DFT results

Formula & Symmetry & Case & Method & Remark & Result \\
\hline
monoclinic HfO2 & - & pair made of substitutional zirconium on the hafnium site and a hydrogen interstitial (Zr(Hf)–H(i)), spin state with total moment 1 μB for defect charge 0 and 0 μB for defect charge -1, metastable form of the defect at charge -1 & DD-r2SCAN & one charge is never the lowest (negative U); a lower electronic state was found; the host also self-traps holes; such values missed their lab check & vertical PL energy, valence band hole captured by the defect at q = -1 5.26 eV \\
amorphous gallium zinc oxide with Ga:Zn = 2:1 & - & - & DFT (r2SCAN) & a learned potential made the glass & share of linked metal-oxygen polyhedra that share a corner 91 %; share of linked metal-oxygen polyhedra that share an edge 9 %; share of linked metal-oxygen polyhedra that share a face 0 % \\
NiAs-type IrSn & P63/mmc & - & TASK & not checked against measurements & ballistic-limit conductance per cross-sectional area, current crossing the (0001) plane 0.606 ×10¹⁵ S/m²; ballistic-limit conductance per cross-sectional area, current crossing the (10-10) plane 0.729 ×10¹⁵ S/m²; ballistic-limit conductance per cross-sectional area, current crossing the (11-20) plane 0.716 ×10¹⁵ S/m²; ballistic-limit conductance per cross-sectional area, current crossing the (10-11) plane 0.684 ×10¹⁵ S/m²; ⟨G/A⟩ in the ballistic limit, averaged over all plane normals 0.671 ×10¹⁵ S/m² \\
V_O with 2 added Cl near the a-Al2O3/a-InGaZnO4 interface & - & at a depth of 0.2 Å in amorphous InGaZnO4 from interface 1 & HISS & one site in one model; shallow levels aren't counted & q(EF = E_VBM), a-InGaZnO4 2 e; defect charge state with the Fermi level at the conduction band edge of amorphous InGaZnO4 0.00 e \\
aluminum antimonide (AlSb) & F-43m & substitutional beryllium on the aluminum site (Be(Al)), N_defect = 1e20 cm^-3, charge state -1, free-carrier scattering omitted & PBEsol (partly with r2SCAN force constants) + T-matrix and Boltzmann transport & the same calculation in r2SCAN missed its lab check on dopants that give free carriers; the defect's scattering is probably a little low & average inverse relaxation time for phonon-defect scattering at 0.5 THz (force-constant change ΔK only) 0.0047 ns⁻¹; average inverse relaxation time for phonon-defect scattering at 1 THz (force-constant change ΔK only) 0.13 ns⁻¹; average inverse relaxation time for phonon-defect scattering at 1.5 THz (force-constant change ΔK only) 2.7 ns⁻¹; average inverse relaxation time for phonon-defect scattering at 2 THz (force-constant change ΔK only) 19 ns⁻¹; average inverse relaxation time for phonon-defect scattering at 3 THz (force-constant change ΔK only) 9.8 ns⁻¹ \\
GaF3 in amorphous form & - & reaction Ga(hfac)3* → Ga vacancy + Ga(hfac)3(g) at a top Ga atom (originally bonded to 5 F), surface area of 1.39 nm² per cell & RPBE//r2SCAN+rVV10 & not checked against measurements; a state may be metastable; crowded by its periodic images; one site of one small amorphous model & energy cost of releasing the etch product from the surface into the gas phase -3.05 eV \\
SiPh(OMe)3 adsorbed on W(110), with half a layer of O in threefold hollows (2×1) & - & molecular adsorption, coverage 0.59 nm⁻² & rev-vdW-DF2 & not checked against measurements & adsorption energy, defined as E(adsorbate/surface) − E(surface) − E(free adsorbate) -1.28 eV \\
the reaction TiCl4* → TiCl3* + Cl* on N/Ti-terminated TiN(100) & - & - & harmonic transition-state theory on r2SCAN+rVV10//rev-vdW-DF2 & the same calculation in rev-vdW-DF2 missed its lab check on barriers & log10(kf/s⁻¹) at 200 °C -0.5; log10(kf/s⁻¹) at 300 °C 1.9; log10(kf/s⁻¹) at 400 °C 3.6; log10 of the reverse reaction rate per site in s⁻¹ at unit coverages and 300 °C 8.2; common logarithm of the reaction probability per molecule striking the surface from the gas at 300 °C 0.0 \\
uncovered (0001) face of ruthenium & - & Cl atom (in Cl3W; bonded to W, and to Ru of the surface) of the adsorbed product of the step WCl4* → WCl3* + Cl* (earlier: WCl5 dissociates at its bond to Cl), surface coverage 0.99 nm⁻² & RPBE ΔSCF on r2SCAN+rVV10 geometries & its lab check passed, but had no case like this; the product may have lower forms & Cl 2p3/2 core-level binding energy relative to EF (calibrated against one experimental peak) 199.00 eV \\
initially clean Ag(111) after adsorption of 13.9 Cl atoms per nm² & - & reaction HCl(g) → Cl(surface) + 1/2 H2(g), surface area of 0.86 nm² per cell & rev-vdW-DF2//r2SCAN+rVV10 & r2SCAN+rVV10 missed its lab check; a rebuilt layer, which a real surface needn't reach & average ΔE of reaction over the coverage range from zero to the present coverage -0.38 eV \\
amorphous TiO2 network & - & one H2 molecule, diffusion bottleneck of a single cell, in an Ti4O4 ring, centered 1.83 Å from the closest atom of the guest-free glass, closest contact d(H–O) = 1.91 Å & r2SCAN+rVV10 & not checked against measurements; a learned potential made the glass; for the intact gas, which may also react with the glass & ETS − E_gas for permeation (TS: highest point of the easiest path through the glass, gas: free-gas reference state) 1.42 eV; Ea for diffusion (highest transition state on the easiest route through the glass vs. the most stable site) 1.30 eV; ZPVE contribution to the permeation energy barrier 0.21 eV \\
Pca2_1 ZrO2:Si with 3.12% Si on the cation sublattice and 1.56% uncompensated O vacancies on the O sublattice & - & stress-free, single Zr31SiO63 special quasirandom structure, lowest-barrier path found without constraints for polarization reversal in 32 formula units & DFT (LDA) & not checked against measurements; may be too low; the saddle is unconfirmed; a path that begins at a vacancy wasn't tried & polarization switching barrier 59.7 meV per formula unit \\
dissociative electron ionisation of an isolated MoFCl2 molecule giving neutral MoFCl, Cl⁺ and 2 outgoing electrons & - & - & r2SCAN-D4//ωB97X-D3(BJ) & not checked against measurements & 0 K thermochemical threshold energy 17.16 eV \\
a-InGaO (In:Ga = 3:1) & - & Ga atom (bonded to 4 O; 3.43 Å from the defect) at an O vacancy holding one H (charge +1; as H on metal; the missing O was bonded to 3 In and 1 Ga; nearest metals In at 2.1 Å, In at 2.4 Å, In at 2.5 Å, Ga at 3.2 Å and Ga at 3.4 Å) & LAK on r2SCAN geometries & such values missed their lab check; a learned potential made the glass; includes a lasting rearrangement of the glass & ⁷¹Ga QCC (C_Q) 16.0 MHz \\
gas-phase reaction IrCp(CO)(PH3) → IrCp(CO) + PH3 & - & - & a collision-limit estimate on ωB97M-V//PBE0-D3(BJ) & not checked against measurements; a ground state's spin is unsure & log10 k∞ (s⁻¹), upper bound, 200 °C -7.5; log10 k∞ (s⁻¹), upper bound, 300 °C -3.0; log10 k∞ (s⁻¹), upper bound, 400 °C 0.2 \\
adsorbed NH3 on the hydroxylated (-111) surface of monoclinic ZrO2, with 4.5 bridging OH groups per nm² & - & molecular adsorption, coverage 0.75 nm⁻² & r2SCAN+rVV10 & a bond of the surface opens & net Bader charge of the adsorbate 0.06 e; E_vac(after adsorption) − E_vac(before adsorption) -0.21 eV \\